Simulation summary

PBE+D3(BJ) run on trigonal Ga2S2Se (P-3m1) finished: density of states N(E) averaged over approximately E_F ± 0.2 eV = 0.420 states/eV per atom
DFT (LDA) run on face-centered cubic gold finished: density of states N(E) averaged over approximately E_F ± 0.2 eV = 0.279 states/eV per atom, Fermi velocity averaged over the Fermi surface = 13.46 10⁵ m/s, G_Hill = 25.36 GPa, aggregate Young's modulus Y (VRH) = 72.95 GPa, C11 = 215.8 GPa, C12 = 188.3 GPa [expt.: shear modulus = 28.5 GPa (fcc), Young's modulus = 82.7 GPa (fcc), C11 = 186 GPa (fcc, single crystal, 298 K), C12 = 157 GPa (fcc, single crystal, 298 K)]
DFT (LDA) run on orthorhombic PtAgCuAl intermetallic (Pmmm), +2% biaxial strain in the (001) plane finished: density of states N(E) averaged over approximately E_F ± 0.2 eV = 0.382 states/eV per atom, Fermi velocity averaged over the Fermi surface = 6.759 10⁵ m/s, strain energy = 7.618 meV per atom, average of the two in-plane principal stresses (tension taken as positive) = 4.327 GPa
DFT-PBEsol run on trigonal GeSi4C4Sn (P3m1), +2% biaxial strain in the (10-10) plane, other dimensions held finished: density of states N(E) averaged over approximately E_F ± 0.2 eV = 0.205 states/eV per atom, strain energy = 11.61 meV per atom, average of the two in-plane principal stresses (tension taken as positive) = 6.800 GPa
rVV10 run on orthorhombic InB2As3 (Fmm2) finished: density of states N(E) averaged over approximately E_F ± 0.2 eV = 0.086 states/eV per atom
DFT-PBEsol run on orthorhombic titanium vanadium silicide TiVSi2 (Pmmm), +2.4% shear strain between [100] and [010] finished: density of states N(E) averaged over approximately E_F ± 0.2 eV = 0.707 states/eV per atom, Fermi velocity averaged over the Fermi surface = 3.790 10⁵ m/s
DFT-PBE run on Si3C2Ge (Imm2) finished: density of states N(E) averaged over approximately E_F ± 0.2 eV = 0.130 states/eV per atom
LAK run on trigonal MoNbCN (P3m1), +1% uniaxial strain along [0001] finished: density of states N(E) averaged over approximately E_F ± 0.2 eV = 0.275 states/eV per atom, Fermi velocity averaged over the Fermi surface = 3.692 10⁵ m/s
DFT-r2SCAN run on rhombohedral zirconium niobium molybdenum carbide Zr2Nb2MoC5 (R-3m), +3% biaxial strain in the (11-20) plane finished: density of states N(E) averaged over approximately E_F ± 0.2 eV = 0.350 states/eV per atom, strain energy = 35.89 meV per atom, average of the two in-plane principal stresses (tension taken as positive) = 15.88 GPa
PW91 run on Nb2WMo3 (Cmm2) finished: density of states N(E) averaged over approximately E_F ± 0.2 eV = 0.549 states/eV per atom
DFT-PBE run on bcc elemental iron finished: density of states N(E) averaged over approximately E_F ± 0.2 eV = 0.961 states/eV per atom, Fermi velocity averaged over the Fermi surface = 3.975 10⁵ m/s, spin polarisation near the Fermi level = 47.77 %, G_Hill = 86.32 GPa, aggregate Young's modulus Y (VRH) = 226.4 GPa, C11 = 287.8 GPa [expt.: shear modulus = 82 GPa (α, 293 K), Young's modulus = 197 GPa (bcc), C11 = 230 GPa (α, single crystal, 298 K)]
DFT-PBE run on orthorhombic ruthenium nickel tin silicide RuNiSnSi (Pmn21), +2.4% biaxial strain in the (100) plane, other dimensions held finished: density of states N(E) averaged over approximately E_F ± 0.2 eV = 0.473 states/eV per atom, average of the two in-plane principal stresses (tension taken as positive) = 6.149 GPa
DFT-r2SCAN run on Co2PtCu (Cm) finished: density of states N(E) averaged over approximately E_F ± 0.2 eV = 0.734 states/eV per atom, Fermi velocity averaged over the Fermi surface = 3.329 10⁵ m/s, spin polarisation near the Fermi level = -59.60 %, largest local spin magnetic moment μ_spin = 2.034 μ_B
WC run on NbWTe4, sheet finished: density of states N(E) averaged over approximately E_F ± 0.2 eV = 0.668 states/eV per atom
rev-vdW-DF2 run on hexagonal SbBN2 (P-6m2), on the lattice of AlBN2 finished: density of states N(E) averaged over approximately E_F ± 0.2 eV = 0.312 states/eV per atom
DFT-PBE run on trigonal zinc lead tungsten oxide ZnPb2WO5 (P3m1) finished: density of states N(E) averaged over approximately E_F ± 0.2 eV = 0.464 states/eV per atom
DFT (LDA) run on perovskite-type InSc3B, at 6 GPa finished: density of states N(E) averaged over approximately E_F ± 0.2 eV = 1.127 states/eV per atom
DFT-PBE run on HfZrSe4 (R-3m), +3% biaxial strain in the (0001) plane finished: density of states N(E) averaged over approximately E_F ± 0.2 eV = 0.258 states/eV per atom
r2SCAN+rVV10 run on trigonal tantalum tungsten nitride TaWN2 (P3m1), +1.6% biaxial strain in the (0001) plane, other dimensions held finished: density of states N(E) averaged over approximately E_F ± 0.2 eV = 0.592 states/eV per atom
rev-vdW-DF2 run on trigonal platinum molybdenum selenide PtMoSe4 (P3m1) (remark: doubtful) finished: density of states N(E) averaged over approximately E_F ± 0.2 eV = 0.232 states/eV per atom
DFT-PBEsol run on rhombohedral tin titanium carbide SnTiC2 (R-3m) finished: density of states N(E) averaged over approximately E_F ± 0.2 eV = 0.212 states/eV per atom, Fermi velocity averaged over the Fermi surface = 5.123 10⁵ m/s
rSCAN run on orthorhombic Sb2Ga2P3Cl3 (Pmm2) finished: density of states N(E) averaged over approximately E_F ± 0.2 eV = 0.285 states/eV per atom
DFT-PBE run on Zr3Co3GeSi2 (P-6) finished: density of states N(E) averaged over approximately E_F ± 0.2 eV = 0.720 states/eV per atom
DFT-PBEsol run on MnFeSi (P63/mmc), on the lattice of MnFeGe finished: density of states N(E) averaged over approximately E_F ± 0.2 eV = 0.743 states/eV per atom, spin polarisation near the Fermi level = -8.74 %, largest local spin magnetic moment μ_spin = 2.181 μ_B
DFT-PBE run on orthorhombic CuKH2O2 (Amm2), at 6 GPa finished: density of states N(E) averaged over approximately E_F ± 0.2 eV = 0.100 states/eV per atom
TPSS run on tetragonal ruthenium nickel silicide RuNiSi4 (P4/mmm) finished: density of states N(E) averaged over approximately E_F ± 0.2 eV = 0.352 states/eV per atom
DFT-r2SCAN run on monoclinic tantalum chromium molybdenum phosphide Ta2CrMoP4 (Pm) (remark: doubtful) finished: density of states N(E) averaged over approximately E_F ± 0.2 eV = 0.526 states/eV per atom
DFT-PBEsol run on tetragonal Mn2GaAlSn2 intermetallic (P4mm) finished: density of states N(E) averaged over approximately E_F ± 0.2 eV = 0.551 states/eV per atom, spin polarisation near the Fermi level = -2.79 %, largest local spin magnetic moment μ_spin = 2.213 μ_B
WC run on tetragonal strontium palladium arsenide SrPd2As2 (I4/mmm) finished: density of states N(E) averaged over approximately E_F ± 0.2 eV = 0.406 states/eV per atom
DFT-PBE run on monoclinic ZnCa2Ge3H2 (Pm), +1.6% biaxial strain in the (100) plane finished: density of states N(E) averaged over approximately E_F ± 0.2 eV = 0.038 states/eV per atom, strain energy = 3.608 meV per atom, average of the two in-plane principal stresses (tension taken as positive) = 2.167 GPa
LDA+SOC run on hexagonal molybdenum zirconium telluride MoZrTe4 (P-6m2) finished: density of states N(E) averaged over approximately E_F ± 0.2 eV = 0.371 states/eV per atom
PW91 run on monoclinic ScNbVMo intermetallic (Pm), +2.25% uniaxial strain along [100] finished: density of states N(E) averaged over approximately E_F ± 0.2 eV = 1.306 states/eV per atom, Fermi velocity averaged over the Fermi surface = 2.815 10⁵ m/s